DFT results

r²SCAN gives orthorhombic Ca$_3$Cu$_2$O$_5$ [Immm] (ε$_{biax}$ = +1% in the (010) plane, all other strains zero) a DOS near E$_F$ (about ±0.2 eV) of 0.230 states/eV per atom, an energy difference ΔE with respect to the unstrained lattice of 1.761 meV per atom and an average in-plane normal stress (+ tensile, − compressive) of 2.693 GPa.

r2SCAN+rVV10 predicts that monoclinic WPt$_2$S$_3$Se$_3$ [Cm] has a DOS near E$_F$ (about ±0.2 eV) of 0.380 states/eV per atom.

optB88-vdW predicts that cubic nickel monoaluminide [P2$_1$3] has a DOS near E$_F$ (about ±0.2 eV) of 0.350 states/eV per atom.

OFR2 gives orthorhombic RbAg$_3$I$_6$ [Cmmm] a DOS near E$_F$ (about ±0.2 eV) of 0.405 states/eV per atom.

v2-sregTM predicts that ZrNb3Si2 [Fmm2] has a DOS near E$_F$ (about ±0.2 eV) of 0.661 states/eV per atom.

HSE12+SOC gives orthorhombic CuZnGa$_2$ [Cmcm] a DOS near E$_F$ (about ±0.2 eV) of 0.239 states/eV per atom.

PBEsol gives orthorhombic Zr$_3$AlN [Cmcm] (-0.8% isotropic strain within the (010) plane) a DOS near E$_F$ (about ±0.2 eV) of 0.640 states/eV per atom, an energy difference ΔE with respect to the unstrained lattice of 1.879 meV per atom and an average in-plane normal stress (+ tensile, − compressive) of -2.106 GPa.

HSE06 gives orthorhombic RuCo$_2$GeSi$_2$ [Amm2] a DOS near E$_F$ (about ±0.2 eV) of 0.197 states/eV per atom, a spin polarization around the Fermi energy of 21.66 % and a maximum local spin moment of 1.246 μ_B.